IGZO (space group No. 10), nearest-neighbor Fᵢ–Fᵢ pair, ordered cations, spin moment of 1 μB in the -1 charge state and 0 μB in the -2 charge state, with the -2 state in a metastable geometry; HISS (remark: one charge is never the lowest (negative U); this method missed its lab check); transition level above valence band (-1/-2) 2.38 eV; transition level below conduction band (-1/-2) 1.67 eV
reaction SiH(OH)₂-SiH₃ + NH₂O⁻ (Si-Si cleavage, aqueous, Si cluster model), associative pathway, 3 additional explicit waters, etchant concentration 1 mol/L; ωB97M-V/C-PCM//B3LYP-D4 (remark: this method missed its lab check); Gibbs energy of the reactant complex relative to the separated reactants (25 °C) -34.4 kJ/mol; Gibbs energy of the first transition state relative to the separated reactants (Si-O forms, 25 °C) 2.5 kJ/mol; Gibbs energy of the first intermediate relative to the separated reactants (adduct, 25 °C) -14.2 kJ/mol; Gibbs energy of the second transition state relative to the separated reactants (Si-Si breaks, 25 °C) -8.1 kJ/mol; Gibbs energy of the second intermediate relative to the separated reactants (with the bond broken and a new group on the center, 25 °C) -34.2 kJ/mol; Gibbs energy of the third transition state relative to the separated reactants (H transfer, 25 °C) -30.6 kJ/mol
silicon at a Σ7 (321)[-111] symmetrical tilt grain boundary in body-centered cubic tungsten, substitutional at W site, 1.06 solute atoms/nm²; LAK + Landauer transport (remark: the same calculation in r2SCAN missed its lab check on pure metals' clean boundaries; may not be converged); specific resistance added to the clean boundary's 0.24 fΩ m²; specific resistance 1.61 fΩ m²; mean electron reflection probability 54.0 %; Landauer conductance per area 0.3343 ×10¹⁵ S/m²
4H-silicon carbide, nearest-neighbor Si(C)–Ga(Si) pair, 4H polytype, charge 0, spin 1/2, on the hexagonal site of Si and the quasi-cubic site of C, about Cs symmetry, nucleus: Ga with 3 C at 1.95 to 1.96 Å and 1 Si at 2.29 Å, part of the defect, 2.29 Å from the atom with the most spin; PBEsol on HSE06 geometries (remark: a mean over unlike nuclei or directions; the isotropic part lacks core polarization); isotropic ⁶⁹Ga hyperfine coupling a -18.1 MHz; axial ⁶⁹Ga hyperfine coupling b (A∥ = a + 2b) 66.1 MHz
wurtzite AlN with Ca on 8.33% of the cation sites and Hf on 8.33% of the cation sites, (0001) film at -1% biaxial strain, one quasi-random Al40Ca4Hf4N48 cell, uniform polarization reversal through the layered hexagonal structure; DFT (PBEsol) (remark: not checked against measurements); switching barrier 393.1 meV per formula unit; energy of the reversed state relative to the start, with the dopants left in place 16.1 meV per formula unit; spontaneous polarization (half the charge switched along c) 127.1 μC/cm²
aqueous reaction SiF₃-NHSiH₃ + HF₂⁻ (Si–N scission, SiN_x cluster model), associative pathway, 2 additional explicit waters, etchant concentration 1 mol/L; LC-ωPBE-D3(BJ)/SMD//B3LYP-D4 (remark: this method missed its lab check); Gibbs energy of the product complex relative to the separated reactants (25 °C) -65.7 kJ/mol
amorphous InGaZnO_x (In/Ga/Zn molar ratio 1/4/1), O atom (bonded to 2 Ga and 1 Zn; 2.60 Å from the defect) at an O vacancy holding one H (charge -1; as H on metal; the missing O was bonded to 1 In and 2 Ga; nearest metals Ga at 1.8 Å, Ga at 2.0 Å, In at 2.5 Å, Zn at 3.3 Å and Ga at 3.4 Å); DFT (r2SCAN) (remark: such values missed their lab check; a learned potential made the glass; it may ionize in a larger cell; metals trap two of the electrons, and in HSE06 such forms are almost never as stable as charge +1); quadrupole coupling C_Q of ¹⁷O 5.36 MHz; field-gradient asymmetry η 0.53
CHCHCH adsorbed on the (110) facet of Mo₅Si₃ with Si as the terminating layer; optB88-vdW//rev-vdW-DF2 (remark: the same calculation in rev-vdW-DF2 missed its lab check); formation energy (against CH4(g) and H2(g)) 2.90 eV
gallium nitride, nearest-neighbor V(N)–Sc(Ga) pair, charge +2, spin 1/2, about Cs symmetry, nucleus: Sc with 3 N at 2.02 to 2.05 Å, part of the defect and with the most spin; PBEsol on HSE06 geometries (remark: transition-metal guests' couplings missed their lab check); isotropic ⁴⁵Sc hyperfine coupling a 151 MHz; axial ⁴⁵Sc hyperfine coupling b (A∥ = a + 2b) 17.3 MHz
MoO₂Cl₂(ads) on Mo₃Si(110) with Si termination and a precoverage of 17.7 Si/nm², slab cell with a surface area of 1.35 nm²; r²SCAN+rVV10//rev-vdW-DF2 (remark: the same calculation in rev-vdW-DF2 missed its lab check on clean surfaces; the surface itself rearranges; the layer rearranges into a higher form than its reference, and a lower one may exist; an adsorbed state may be short-lived; it may split as it lands; the search may have missed a lower arrangement of the layer); change in adsorption energy from the clean surface (positive if weaker) 0.29 eV
Mo_i in amorphous MgAl₂O₄, charge state +3, averaged over the lowest-energy site in each cell; DFT (r2SCAN) (remark: this method missed its lab check; a learned potential made the glass); distance from Mo to its nearest atom 2.04 Å
gas-phase dissociative ionization e⁻ + ZrCp(NH2)2 → Zr(NH2)2 + Cp⁺ + 2 e⁻; CCSD(T)//ωB97X-D3(BJ) (remark: not checked against measurements; a ground state's spin is unsure); thermochemical threshold energy at 0 K 13.09 eV
reaction Rh(Me-amd)(CO)2* → Rh(CH3NC(CH3)NCH2)(CO)2* + H* on Rh(111) precovered with 10.2 H per nm², 1.57 nm² cell, Me-amd: N,N'-dimethylacetamidinate; rev-vdW-DF2 (remark: this method missed its lab check on clean surfaces' barriers; a ligand is bound by another atom than usual); activation barrier from the adsorbed reactant 0.75 eV
zirconium silicate (space group No. 141), nearest-neighbor V(O)–N(O) pair, charge +2, spin 1/2, about Cs symmetry, nucleus: Zr with 6 O at 2.01 to 2.22 Å and 1 N at 2.28 Å, 2.28 Å from the atom with the most spin; PBEsol on HSE06 geometries (remark: the isotropic part is numerically unsure by about 3 MHz; the isotropic part lacks core polarization); isotropic ⁹¹Zr hyperfine coupling a 8.76 MHz
α-cristobalite SiO2(101) with 4.9 single silanols per nm², band of the bend of CH bonded to two C and Mg (mixed with the C-C stretch of CH bonded to two C and Mg; the highest in wavenumber of 4 such; 2 modes per cell) at the reacting site after the step O-SiMe3* + MgCp2 → O-Mg(C5H5)* + Si(C5H5)Me3 (earlier: SiMe3(NMe2) binds at O-H and loses NMe2 as HNMe2), 1.6 nm² cell; rev-vdW-DF2 (remark: not checked against measurements; the product may have lower forms); infrared intensity (per cell, field normal to the surface) 1.9 km/mol
reaction MoH2Cp2* → MoHCp2* + H* on Si-terminated tetragonal MoSi2(112) precovered with 4.8 I per nm², slab cell with a surface area of 1.65 nm²; optB88-vdW//rev-vdW-DF2 (remark: the same calculation in rev-vdW-DF2 missed its lab check on clean surfaces' barriers; the surface itself rearranges; the layer rearranges into a higher form than its reference, and a lower one may exist; any barrier to entering the layer is left out); energy of the transition state relative to the gas-phase reactant -0.28 eV